Simulation summary

DFT-HSE06 predicts that Sr4CuAg3Zn2 [Cm] (+1% biaxial strain in the (001) plane) has an electronic density of states near the Fermi level (within about 0.2 eV) of 0.455 states/eV per atom, a strain energy of 1.122 meV atom⁻¹ and a mean in-plane stress σ∥ (positive = tensile) of 0.546 GPa.
LDA+U gives LuScSb [I4/mmm, no. 139] an electronic density of states near the Fermi level (within about 0.2 eV) of 1.296 states/eV per atom.
SOGGA gives TaRhAl5 [P4/mmm, no. 123] (at the lattice parameters of ZrRhAl5) an electronic density of states near the Fermi level (within about 0.2 eV) of 0.486 states/eV per atom, a Hill-averaged shear modulus GH of 60.93 GPa, a Hill-averaged Young's modulus of 155.4 GPa, an elastic stiffness c11 of 199.8 GPa, an elastic stiffness c12 of 60.82 GPa and an elastic stiffness c13 of 79.34 GPa.
HSE12s gives Mo7Ni [P2/m] an electronic density of states near the Fermi level (within about 0.2 eV) of 0.602 states/eV per atom.
DFT-PBEsol predicts that Mg2Ge3 [C2/m, no. 12] (remark: doubtful) has an electronic density of states near the Fermi level (within about 0.2 eV) of 0.360 states/eV per atom.
DFT (LDA) gives WAl2OF5 [I4mm] (remark: doubtful: the average over energy may be far from the value at the Fermi level itself, and can even change the other way) an electronic density of states near the Fermi level (within about 0.2 eV) of 0.590 states/eV per atom.
WC gives NaCa2Ga4 [Immm, no. 71] an electronic density of states near the Fermi level (within about 0.2 eV) of 0.453 states/eV per atom.
OFR2 predicts that VAu2 [P6/mmm, no. 191] (remark: not the ground state; doubtful) has an electronic density of states near the Fermi level (within about 0.2 eV) of 0.634 states/eV per atom and a ⟨vF⟩ of 3.299 10⁵ m/s.
DFT-PBEsol gives Fe6PtNi2 [P-3m1, no. 164] an electronic density of states near the Fermi level (within about 0.2 eV) of 1.038 states/eV per atom, a spin polarization around the Fermi energy of -61.43 % and a largest on-site spin moment of 2.682 μ_B.
DFT-PBEsol gives In5AsSb4 [R3m] (+3% biaxial strain in the (0001) plane) an electronic density of states near the Fermi level (within about 0.2 eV) of 0.075 states/eV per atom, a strain energy of 15.95 meV atom⁻¹ and a mean in-plane stress σ∥ (positive = tensile) of 2.442 GPa.
DFT-r2SCAN predicts that BaSiBi2 [Cmcm] (remark: doubtful) has an electronic density of states near the Fermi level (within about 0.2 eV) of 0.357 states/eV per atom.
DFT-PBEsol gives TaF3Cl [Pm-3m, no. 221] (at the lattice parameters of VF3Cl) an electronic density of states near the Fermi level (within about 0.2 eV) of 0.299 states/eV per atom.
WC gives ruthenium(IV) sulfide [P42/mnm, no. 136] an electronic density of states near the Fermi level (within about 0.2 eV) of 0.396 states/eV per atom.
DFT-r2SCAN predicts that NbNi [Pmma, no. 51] has an electronic density of states near the Fermi level (within about 0.2 eV) of 1.071 states/eV per atom and a ⟨vF⟩ of 3.036 10⁵ m/s.
WC predicts that Hf2V3Os [R-3m, no. 166] (remark: doubtful: the average over energy may be far from the value at the Fermi level itself, and can even change the other way) has an electronic density of states near the Fermi level (within about 0.2 eV) of 0.911 states/eV per atom.
PBEsol+SOC gives Ca2HfFeO6 [Fm-3m] an electronic density of states near the Fermi level (within about 0.2 eV) of 0.340 states/eV per atom, a largest on-site spin moment of 1.651 μ_B and a highest atom-resolved orbital moment mL in absolute value of 0.054 μ_B.